Computed values

| crystal | functional | remark | refractive index n at λ = 633 nm |
|---|---|---|---|
| amorphous zinc tin germanium oxide (Zn₀.₅₂Sn₀.₃₂Ge₀.₁₆O₁.₄₈) | r²SCAN with HSE06's shift | a learned potential made the glass | 2.006 |
| amorphous tin zinc gallium oxide (Sn₀.₆₅Zn₀.₂₅Ga₀.₁O₁.₇) | r²SCAN with HSE06's shift | a learned potential made the glass | 2.066 |
| amorphous tin silicon magnesium oxide (Sn₀.₆₂Si₀.₂₂Mg₀.₁₆O₁.₈₄) | r²SCAN with HSE06's shift | a learned potential made the glass | 1.902 |
| a-ITO (In:Sn = 54:46) | r²SCAN with HSE06's shift | a learned potential made the glass | 2.112 |
| amorphous In46Zn37Sn17 oxide | r²SCAN with HSE06's shift | a learned potential made the glass | 2.118 |
| amorphous H40C30Si30 at 1.996 g/cm³ | r²SCAN with HSE06's shift | a learned potential made the glass; this method failed a lab check: refractive index | 2.176 |
| amorphous zinc gallium silicon germanium oxide (Zn₀.₅Ga₀.₂₇Si₀.₁₇Ge₀.₀₆O₁.₃₆₅) | r²SCAN with HSE06's shift | a learned potential made the glass | 1.823 |
| amorphous Sn68In16Zn16 oxide | r²SCAN with HSE06's shift | a learned potential made the glass | 2.091 |